According to HSE06, F on O's site next to Ti on Zr's site in monoclinic ZrO2 in P21/c (in its lowest form at each charge) (remark: the supercell may bias an open shell's anisotropy; not checked against measurements) has a lowest principal elastic dipole moment at charge 0 (positive sign: defect expands the lattice) of -6.7 eV, an intermediate eigenvalue of the elastic dipole tensor in charge state 0 (positive for lattice expansion) of -4.6 eV and a largest eigenvalue of the defect force-dipole tensor at charge 0 (positive when the defect expands the lattice) of -1.4 eV.